DFT results

Task: estimate the r²SCAN+rVV10 result for Cs2NiFe(CN)6 [Fm-3m].
Answer: modulus of elasticity in shear 20 GPa and modulus of elasticity in tension 56 GPa

Task: estimate the DFT-r2SCAN result for Ti11RhB24 [R-3m].
Answer: modulus of elasticity in shear 238 GPa and modulus of elasticity in tension 547 GPa

Task: estimate the DFT-r2SCAN result for fergusonite-type NdTaO4.
Answer: modulus of elasticity in shear 69 GPa and modulus of elasticity in tension 180 GPa

Task: estimate the r²SCAN+U result for GdNiO3 [Pnma].
Answer: modulus of elasticity in shear 82 GPa and modulus of elasticity in tension 215 GPa

Task: estimate the r²SCAN+rVV10 result for MgCd3Se4 [P-43m].
Answer: modulus of elasticity in shear 15 GPa and modulus of elasticity in tension 41 GPa

Q: What does r²SCAN+rVV10 give for BiSbTe3 [R3m]?
A: The modulus of elasticity in shear is 19 GPa and the modulus of elasticity in tension is 47 GPa.

Task: estimate the DFT-r2SCAN result for Rh4Zn3Sb [I4/mmm].
Answer: modulus of elasticity in shear 85 GPa and modulus of elasticity in tension 222 GPa

Task: estimate the r²SCAN+rVV10 result for Sc6SbSe5 [C2/m].
Answer: modulus of elasticity in shear 46 GPa and modulus of elasticity in tension 117 GPa

Q: What does DFT-r2SCAN give for ScAl2B6 [Pbam]?
A: The modulus of elasticity in shear is 140 GPa and the modulus of elasticity in tension is 339 GPa.

Task: estimate the DFT-r2SCAN result for K2SO4 [Pnma].
Answer: modulus of elasticity in shear 19 GPa and modulus of elasticity in tension 47 GPa
When it is measured, the shear modulus is 17.4 GPa and the Young's modulus is 44.1 GPa.

Q: What does DFT-r2SCAN give for Zr2TiN3 [P-3m1]?
A: The modulus of elasticity in shear is 165 GPa and the modulus of elasticity in tension is 410 GPa.

Task: estimate the DFT-r2SCAN result for MgAlH5 [C2221].
Answer: modulus of elasticity in shear 38 GPa and modulus of elasticity in tension 91 GPa

Task: estimate the r²SCAN+rVV10 result for CsSbSe2 [P21/c].
Answer: modulus of elasticity in shear 9 GPa and modulus of elasticity in tension 23 GPa

Task: estimate the DFT-r2SCAN result for Mn6FeZnN2 [P4/mmm].
Answer: modulus of elasticity in shear 86 GPa and modulus of elasticity in tension 213 GPa

Task: estimate the DFT-r2SCAN result for BiPt2O4 [P-1].
Answer: modulus of elasticity in shear 53 GPa and modulus of elasticity in tension 139 GPa

Task: estimate the DFT-r2SCAN result for Ag3Sn2Ge3P6 [I-43m].
Answer: modulus of elasticity in shear 37 GPa and modulus of elasticity in tension 94 GPa